indium gallium oxide (amorphous, 2 In per 1 Ga), H atom (of a hydroxyl; nearest O at 0.990 and 1.84 Å; its O has Ga at 1.96 Å (which has 5 O), Ga at 2.28 Å (5 O), In at 2.28 Å (6 O)) at interstitial H (charge +1; as a hydroxyl; nearest metals Ga at 2.4 Å, In at 2.6 Å, Ga at 2.7 Å, In at 2.7 Å and Ga at 2.8 Å) by LAK on r2SCAN geometries (remark: such values missed their lab check, which had only other elements; a learned potential made the glass) → NQCC C_Q for ²H 0.218 MHz, EFG asymmetry parameter η 0.07
gallium zinc oxide (amorphous, 1 Ga per 1 Zn), H atom (of a hydroxyl; nearest O at 0.974 and 1.81 Å; its O has Zn at 1.96 Å (which has 4 O), Zn at 2.01 Å (4 O), Zn at 2.09 Å (4 O)) at an O vacancy holding two H (charge +2; as one H on metal and a hydroxyl; the missing O was bonded to 2 Ga and 1 Zn; nearest metals Ga at 1.8 Å, Zn at 2.2 Å, Ga at 2.9 Å, Zn at 3.1 Å and Ga at 3.2 Å) by DFT-r2SCAN (remark: such values missed their lab check, which had only other elements; a learned potential made the glass) → NQCC C_Q for ²H 0.262 MHz, EFG asymmetry parameter η 0.05
amorphous In-Ga oxide (In:Ga = 1:2), H atom (neighbours Ga at 1.63 Å (which has 4 O), Ga at 1.95 Å (5 O); nearest O at 2.44 and 2.44 Å) at interstitial H (charge -1; as H on metal; nearest metals Ga at 1.6 Å, Ga at 2.0 Å, Ga at 2.9 Å, Ga at 3.0 Å and In at 3.1 Å) by HSE06 on r2SCAN geometries (remark: such values missed their lab check, which had only other elements; a learned potential made the glass; usually not the lowest form at this charge) → NQCC C_Q for ²H 0.070 MHz, EFG asymmetry parameter η 0.18
amorphous In-Ga-Zn oxide (In:Ga:Zn = 1:2:1), H atom (neighbours Ga at 1.59 Å (which has 4 O), Zn at 1.93 Å (3 O); nearest O at 2.69 and 2.77 Å) at an O vacancy holding one H (charge -1; as H on metal; the missing O was bonded to 1 In, 1 Ga and 1 Zn; nearest metals In at 1.6 Å, Zn at 1.9 Å, Ga at 2.1 Å, Ga at 3.1 Å and Ga at 3.3 Å) by HSE06 on r2SCAN geometries (remark: such values missed their lab check, which had only other elements; a learned potential made the glass; it may ionize in a larger cell; metals trap two of the electrons, and in HSE06 such forms are almost never as stable as charge +1; includes a lasting rearrangement of the glass) → NQCC C_Q for ²H 0.074 MHz, EFG asymmetry parameter η 0.19
amorphous In-Ga-Zn-O (In:Ga:Zn = 1:3:6), H atom (of a hydroxyl; nearest O at 1.005 and 1.71 Å; its O has Ga at 1.92 Å (which has 4 O), Zn at 2.05 Å (4 O), Zn at 2.16 Å (4 O)) at an O vacancy holding two H (charge +2; as one H on metal and a hydroxyl; the missing O was bonded to 4 Zn; nearest metals Zn at 1.8 Å, Zn at 2.1 Å, Zn at 2.7 Å, Zn at 2.9 Å and Ga at 3.5 Å) by LAK on r2SCAN geometries (remark: such values missed their lab check, which had only other elements; a learned potential made the glass) → NQCC C_Q for ²H 0.181 MHz, EFG asymmetry parameter η 0.01
indium zinc oxide (amorphous, 2 In per 1 Zn), H atom (neighbours Zn at 1.70 Å (which has 3 O), In at 1.93 Å (4 O); nearest O at 2.88 and 2.98 Å) at an O vacancy holding one H (charge +1; as H on metal; the missing O was bonded to 1 In and 2 Zn; nearest metals Zn at 1.9 Å, In at 1.9 Å, Zn at 2.4 Å, In at 3.4 Å and In at 3.5 Å) by LAK on r2SCAN geometries (remark: such values missed their lab check, which had only other elements; a learned potential made the glass) → NQCC C_Q for ²H 0.070 MHz, EFG asymmetry parameter η 0.12
gallium zinc oxide (amorphous, 1 Ga per 5 Zn), H atom (neighbours Ga at 1.61 Å (which has 3 O), Zn at 1.86 Å (3 O); nearest O at 2.76 and 2.81 Å) at an O vacancy holding two H (charge +2; as one H on metal and a hydroxyl; the missing O was bonded to 1 Ga and 3 Zn; nearest metals Ga at 1.8 Å, Zn at 1.9 Å, Zn at 2.5 Å, Ga at 3.2 Å and Zn at 3.2 Å) by DFT-r2SCAN (remark: such values missed their lab check, which had only other elements; a learned potential made the glass) → NQCC C_Q for ²H 0.066 MHz, EFG asymmetry parameter η 0.27
amorphous In-Ga-Zn-O (In:Ga:Zn = 3:2:1), H atom (neighbours Zn at 1.71 Å (which has 4 O), Zn at 1.76 Å (4 O); nearest O at 2.55 and 2.62 Å) at an O vacancy with one H 2.9 Å away (charge -1; as H on metal; the missing O was bonded to 1 In, 1 Ga and 2 Zn; the metals nearest to the vacant site are Ga at 1.7 Å, In at 1.9 Å, Zn at 2.2 Å, Zn at 2.3 Å and In at 3.6 Å) by HSE06 on r2SCAN geometries (remark: such values missed their lab check, which had only other elements; a learned potential made the glass; it may ionize in a larger cell; metals trap two of the electrons, and in HSE06 such forms are almost never as stable as charge +1) → NQCC C_Q for ²H 0.064 MHz, EFG asymmetry parameter η 0.14
amorphous InGaZnO4 generated with a cooling rate of 3 K/ps, H atom (of a hydroxyl; nearest O at 0.979 and 1.86 Å; its O has In at 2.14 Å (which has 5 O), In at 2.25 Å (5 O)) at interstitial H (charge +1; as a hydroxyl; nearest metals In at 2.6 Å, In at 2.6 Å, In at 2.6 Å, Zn at 2.7 Å and Zn at 3.0 Å) by LAK on r2SCAN geometries (remark: such values missed their lab check, which had only other elements; a learned potential made the glass) → NQCC C_Q for ²H 0.250 MHz, EFG asymmetry parameter η 0.03
gallium zinc oxide (amorphous, 1 Ga per 2 Zn), H atom (neighbours Zn at 1.68 Å (which has 3 O), Zn at 1.69 Å (3 O); nearest O at 2.70 and 2.91 Å) at an O vacancy holding two H (charge +2; as one H on metal and a hydroxyl; the missing O was bonded to 4 Zn; nearest metals Zn at 1.8 Å, Zn at 1.9 Å, Zn at 2.1 Å, Zn at 2.4 Å and Zn at 3.4 Å) by DFT-r2SCAN (remark: such values missed their lab check, which had only other elements; a learned potential made the glass) → NQCC C_Q for ²H 0.051 MHz, EFG asymmetry parameter η 0.71
indium gallium oxide (amorphous, 3 In per 1 Ga), H atom (neighbours Ga at 1.73 Å (which has 4 O), In at 2.25 Å (5 O); nearest O at 2.45 and 2.58 Å) at interstitial H (charge -1; as H on metal; nearest metals Ga at 1.7 Å, In at 2.3 Å, Ga at 2.9 Å, Ga at 3.2 Å and In at 3.3 Å) by LAK on r2SCAN geometries (remark: such values missed their lab check, which had only other elements; a learned potential made the glass; usually not the lowest form at this charge) → NQCC C_Q for ²H 0.055 MHz, EFG asymmetry parameter η 0.08
amorphous In-Ga-Zn-O (In:Ga:Zn = 2:3:1), H atom (of a hydroxyl; nearest O at 1.008 and 1.54 Å; its O has Ga at 2.03 Å (which has 6 O), Zn at 2.12 Å (5 O), In at 2.20 Å (6 O)) at interstitial H (charge -1; as a hydroxyl; nearest metals Zn at 2.3 Å, Zn at 2.4 Å, In at 2.6 Å, Ga at 2.6 Å and Ga at 2.7 Å) by DFT-r2SCAN (remark: such values missed their lab check, which had only other elements; a learned potential made the glass; metals trap two of the electrons, and in HSE06 such forms are almost never as stable as charge +1; includes a lasting rearrangement of the glass) → NQCC C_Q for ²H 0.169 MHz, EFG asymmetry parameter η 0.07